DFT results

* O6WY2 (P321): DFT-HSE06 theoretical direct band gap 4.92 eV, density ρ 6.33 g cm⁻³, energy relative to competing phases 17 meV atom⁻¹ [lab value: O6WY2 (P21/m): density = 6630 kg/m³]
* SSe3W2 (P-6m2): HSE06+D3 theoretical direct band gap 1.24 eV, density ρ 9.60 g cm⁻³, energy relative to competing phases 9 meV atom⁻¹
* Dy2Se3 (Pnma): DFT-HSE06 (remark: 4f levels left out) theoretical direct band gap 0.99 eV
* BaCu2GeTe4 (P3_121): DFT-HSE06 theoretical direct band gap 1.38 eV